Computed values

Task: estimate the HSE result for Pd3Co2CuIn6 [R-3].
Answer: theoretical band gap E_g 0.00 eV